Formula; System; Functional; Remark; Result
aqueous reaction SiF3(SiH(SiH3)2) + H2O2 → SiF3(OSiH(SiH3)2) + H2O; undissociated species, c = 1 mol/L, pure H2O as implicit solvent only; LC-ωPBE-D3(BJ)/SMD//B3LYP-D4; checked against only a few measurements; change in Gibbs energy on reaction at 25 °C -500.4 kJ mol⁻¹
SiH(CH3)2(OSiH3) + H2O → SiH(OH)(CH3)2 + SiH3(OH) (in water); undissociated species, c = 1 mol/L, pure H2O as implicit solvent only; DLPNO-CCSD(T)/CBS//B3LYP-D4 plus ωB97M-V/SMD solvation; checked against only a few measurements; change in Gibbs energy on reaction at 25 °C 8.9 kJ mol⁻¹
formation of SiF3(OP(O)(OH)2) and SiF3(OH) from SiF3(OSiF3) and H3PO4 in water; undissociated species, c = 1 mol/L, pure H2O as implicit solvent only; r2SCAN-D4/SMD//B3LYP-D4; checked against only a few measurements; change in Gibbs energy on reaction at 25 °C 10.1 kJ mol⁻¹
HCl + Cd(OH)(SeH)(H2O)2 → CdCl(OH)(H2O)2 + SeH2 (in water); undissociated species, c = 1 mol/L, pure H2O as implicit solvent only; LC-ωPBE-D3(BJ)/SMD//B3LYP-D4; checked against only a few measurements; change in Gibbs energy on reaction at 25 °C -27.0 kJ mol⁻¹
formation of Al(OH)2(NH2)(H2O) and AlF3(H2O) from HF and Al(OH)2(NHAlF2(H2O))(H2O) in aqueous solution; undissociated species, c = 1 mol/L, pure H2O as implicit solvent only; r2SCAN-D4/SMD//B3LYP-D4; "checked against only a few measurements; the continuum hydrates HF too weakly"; change in Gibbs energy on reaction at 25 °C -81.9 kJ mol⁻¹
aqueous reaction H2O + H16GeOSi9 (SMILES O[Si]12[SiH2][SiH]3[SiH2][SiH]([SiH2][SiH]([SiH2]3)[GeH2]1)[SiH2]2) → H18GeO2Si9 (SMILES O[Si]1(O)[SiH2][SiH]2[SiH2][SiH]([GeH3])[SiH2][SiH]([SiH2]2)[SiH2]1); undissociated species, c = 1 mol/L, pure H2O as implicit solvent only; r2SCAN-D4/SMD//B3LYP-D4; checked against only a few measurements; change in Gibbs energy on reaction at 25 °C -35.0 kJ mol⁻¹
NH2OH + SiH2(GeH3)2 → SiH(GeH3)2(ONH2) + H2 (in water); undissociated species, c = 1 mol/L, pure H2O as implicit solvent only; ωB97M-V/SMD//B3LYP-D4; checked against only a few measurements; "change in Gibbs energy on reaction at 25 °C -37.0 kJ mol⁻¹; electronic reaction energy ΔE -36.0 kJ mol⁻¹"
conversion of H2O2 + Si(OH)3(OGa(OH)2(H2O)) to Ga(OH)2(OOH)(H2O) + Si(OH)4 in water; undissociated species, c = 1 mol/L, pure H2O as implicit solvent only; DLPNO-CCSD(T)/CBS//B3LYP-D4 plus ωB97M-V/SMD solvation; checked against only a few measurements; change in Gibbs energy on reaction at 25 °C 20.1 kJ mol⁻¹